We ran r2SCAN on As_Ga near the Al2O3/cation-terminated In0.5Ga0.5As(001) interface (9.3 Å from interface 2 on the In0.5Ga0.5As side, bottom cation-terminated In0.5Ga0.5As(001) surface in contact with Al2O3) (remark: one site in one model; one charge is only metastable; the same calculation in HSE06 missed its lab check) and found that its defect transition level (+2/+1) above EV of In0.5Ga0.5As is -0.11 eV and its defect transition level (+1/0) above EV of In0.5Ga0.5As is 0.22 eV.